La2SnO2S3 (001) (space group No. 62), terminated by half a plane of La4S6 over Sn, from the bulk band edges / DFT-r2SCAN / E_vac − E_CBM 2.8 eV
Sr3VO6 (space group Cmc21), (010) surface, ending in 2 O over O, V and 2 Sr, from the bulk band edges / DFT-r2SCAN / E_vac − E_CBM 5.1 eV
BaCaAs2 (10-10) (space group No. 187), terminated by Ba over 2 As, from the bulk band edges / r²SCAN+rVV10 / E_vac − E_CBM 1.6 eV
SrZn2N2 (10-11) (space group No. 164), terminated by Zn over N, from the bulk band edges / DFT-HSE06 / E_vac − E_CBM 1.7 eV
NaLuS2 (space group R-3m), (10-14) surface, ending in S over NaLu, from the bulk band edges / DFT-r2SCAN / E_vac − E_CBM 2.8 eV
SrZrO3 (010) (space group No. 63), terminated by Sr2O2 over O, from the bulk band edges / DFT-r2SCAN / E_vac − E_CBM 0.3 eV
PtP2O7 (010) (space group No. 14), terminated by half a plane of Pt over O, from the bulk band edges / DFT-r2SCAN / E_vac − E_CBM 6.0 eV
SnRuTe (010) (space group No. 14), terminated by Sn over Te, from the bulk band edges / DFT-r2SCAN / E_vac − E_CBM 4.8 eV